r²SCAN with spin–orbit coupling gives Al₂Se₄Zn (space group Pm) a valence spin splitting of 0.00 meV, a conduction spin splitting of 0.00 meV and a conduction spin splitting coefficient α of 0.13 eV Å.
r²SCAN with spin–orbit coupling gives CdCl2 (space group P-3m1) a valence spin splitting of 0.00 meV, a valence spin splitting coefficient α of 0.00 eV Å, a conduction spin splitting of 0.00 meV and a conduction spin splitting coefficient α of 0.00 eV Å.
r²SCAN with spin–orbit coupling predicts that CdF₆Li₂Zn (space group R3) has a valence spin splitting of 12 meV, a valence spin splitting coefficient α of 0.11 eV Å and a conduction spin splitting of 0.00 meV.
r²SCAN with spin–orbit coupling gives PtGe3P2 (space group P1) a valence spin splitting of 35 meV, a conduction spin splitting of 0.00 meV and a conduction spin splitting coefficient α of 0.17 eV Å.
r²SCAN with spin–orbit coupling predicts that Rb2MoO3(SeO3) (space group Pnma) has a valence spin splitting of 0.00 meV, a valence spin splitting coefficient α of 0.00 eV Å, a conduction spin splitting of 0.00 meV and a conduction spin splitting coefficient α of 0.00 eV Å.
r²SCAN with spin–orbit coupling predicts that C8H24N2O4S (space group P42/nmc) has a valence spin splitting of 0.00 meV, a valence spin splitting coefficient α of 0.00 eV Å, a conduction spin splitting of 0.00 meV and a conduction spin splitting coefficient α of 0.00 eV Å.
r²SCAN with spin–orbit coupling gives BeBiF₆K (space group P2₁/m) a valence spin splitting of 0.00 meV, a valence spin splitting coefficient α of 0.00 eV Å, a conduction spin splitting of 0.00 meV and a conduction spin splitting coefficient α of 0.00 eV Å.
r²SCAN with spin–orbit coupling gives C₂H₆KO₆P (space group P2₁/c) a valence spin splitting of 0.00 meV, a valence spin splitting coefficient α of 0.00 eV Å, a conduction spin splitting of 0.00 meV and a conduction spin splitting coefficient α of 0.00 eV Å.